Q: What does PET-OMat-S+D3(BJ) (machine-learned potential) give for ordered MoS<sub>0.5</sub>Se<sub>1.5</sub> (space group P3m1, no. 156) (under biaxial strain of -1.5% in the (0001) plane)?
A: The lowest zone-center optical phonon frequency (negative if imaginary) is 26.33 1/cm.

Task: estimate the MACE-MPA-0 (machine-learned potential) result for Ru3Rh3Al2 (space group Pmmm).
Answer: lowest zone-center optical phonon frequency (negative if imaginary) -59.31 1/cm

Q: What does EAM (force field) give for Co3 Cu1 Pt4 (space group P4/mmm, no. 123)?
A: The lowest zone-center optical phonon frequency (negative if imaginary) is 51.12 1/cm.

Q: What does SevenNet-0 (machine-learned potential) give for ZrNiAgSi2 (space group I-4m2)?
A: The lowest zone-center optical phonon frequency (negative if imaginary) is 98.52 1/cm.